DFT results

compound & system & theory & remark & AR_↑ [fΩ m²] & RA_↓ [fΩ m²] \\
\hline
Co_Ru defect at the Σ9 (221)[1-10] symmetric tilt GB in CsCl-type RuAl & solute coverage of 1.25 nm⁻² & r2SCAN + Landauer transport & this method missed its lab check on pure metals' clean boundaries; what a magnetic solute adds depends strongly on the functional; may not be converged & 2.16 & 2.05 \\
NiAl (CsCl-type) Σ7(321)[-111] STGB with Co substituted for Ni & solute coverage of 3.26 nm⁻² & LDA + Landauer transport & the same calculation in r2SCAN missed its lab check on pure metals' clean boundaries; what a magnetic solute adds depends strongly on the functional; the functionals differ on the solute's moment; may not be converged; its magnetic state is unsure & 1.78 & 1.78 \\
the bcc V(110) / hcp Ru(0001) junction & listed from the bottom up, strained by up to 2.5%, close-packed rows parallel & PBEsol + Landauer transport & the same calculation in r2SCAN missed its lab check; an idealized interface; its magnetic state is unsure & 1.12 & 1.12 \\
Mn replacing Al at the Σ = 11 (113)[1-10] symmetrical tilt grain boundary in Cu3Au-type Al$_{3}$Sc & solute coverage of 1.81 nm⁻² & PBEsol + Landauer transport & the same calculation in r2SCAN missed its lab check on pure metals' clean boundaries; the functionals differ widely on the added resistance; what a magnetic solute adds depends strongly on the functional; may not be converged & 3.53 & 3.54 \\
fcc Ir Σ3(112)[1-10] symmetric tilt GB with Mn solute & Ir-site substitution, solute areal density 5.52 nm⁻² & r2SCAN + Landauer transport & this method missed its lab check on pure metals' clean boundaries; what a magnetic solute adds depends strongly on the functional; may not be converged & 1.42 & 2.12 \\
Σ3 (112)[1-10] symmetric tilt grain boundary in fluorite CoSi$_{2}$ with Mn at the Si site & solute coverage of 0.96 nm⁻² & LDA + Landauer transport & the same calculation in r2SCAN missed its lab check on pure metals' clean boundaries; what a magnetic solute adds depends strongly on the functional; may not be converged & 3.23 & 3.61 \\